Crystal  Case  Functional  Remark  Molecular layer thickness, taken as the vertical distance from the uncoated surface's top atom to the layer's top atom, H not counted [Å]
bare (111)-oriented iridium surface  ordered monolayer of the amine C12H27N (R-NH2 → RNH2*, R = dodecyl), 4.49 molecules per nm², 2 per cell  rev-vdW-DF2  this kind of calculation missed its lab check  14.3